Simulation summary

formula & space group & system & theory & remark & result \\
\hline
Mg$_{4}$Ta$_{6}$Mo$_{6}$Zn$_{2}$C$_{9}$ & C2/m & - & r2SCAN-L & - & density 9.03 g/cm³ \\
LiGeO$_{2}$F & Pbca & - & r2SCAN+rVV10 & - & volume 9.0 Å³ per atom \\
Au-Pb-Sn compound Au$_{6}$PbSn & P4/nmm & - & r2SCAN+rVV10 & - & formation energy 0.02 eV per atom \\
KSc$_{21}$Te$_{32}$ (potassium scandium telluride) & P2/m & - & r2SCAN+rVV10 & - & shear modulus 26 GPa; Young's modulus 64 GPa \\
MoO3 & P63cm & - & r2SCAN & no self-trapped carrier was found & electron self-trapping energy 0.00 eV \\
ordered Hg$_{0.2}$Cd$_{0.8}$Te & R3m & Sb-for-Te substitution (Sb$_{Te}$) & r2SCAN+rVV10, against HSE06's band edges & - & defect's deepest level, from the nearer band edge 0.41 eV; defect's acceptor level, above the valence-band top 0.41 eV; defect's classical barrier to capture 0.53 eV; peak energy of the acceptor's emission 0.50 eV \\
CsLa$_{2}$AgSe$_{4}$ (cesium lanthanum silver selenide) & Cmcm & - & r2SCAN+rVV10 & - & formation energy -1.83 eV per atom \\
Zr$_{15}$WN$_{16}$ (zirconium tungsten nitride) & P$\bar{6}$m2 & (10$\bar{1}$1)-oriented surface & r2SCAN & - & surface energy 1.83 J/m² \\
ordered Hg$_{0.5}$Zn$_{0.5}$Se & I$\bar{4}$2d & - & r2SCAN+rVV10 & - & formation energy -0.52 eV per atom \\
CaTiTeO$_{6}$ & P312 & - & r2SCAN & - & formation energy -2.44 eV per atom \\
Cd$_{7}$I$_{12}$ (cadmium iodide) & P2/m & - & r2SCAN+rVV10 & - & volume 38.1 Å³ per atom \\
Si$_{39}$C$_{41}$ & P$\bar{4}$ & - & DD-r2SCANH & - & calculated band gap 2.57 eV \\
MgHfNb$_{6}$O$_{11}$ (magnesium hafnium niobium oxide) & P2$_{1}$/m & (100)-oriented surface & r2SCAN & - & ionization energy 4.89 eV \\
Ag$_{2}$CdSi$_{2}$P$_{4}$(101) slab & I$\bar{4}$ & - & r2SCAN+rVV10 & perhaps lowered by a distortion & surface energy 0.51 J/m² \\
AsSeCl & P2$_{1}$/c & - & r2SCAN+rVV10 & - & shear modulus 5 GPa; Young's modulus 14 GPa \\
Ca7BeMn8Te8O48 & P3 & - & r2SCAN+U & the magnetic order is undecided & largest atomic moment 2.61 μB; magnetisation 0.00 T; lead of parallel spins over the best other order -2 meV per magnetic atom \\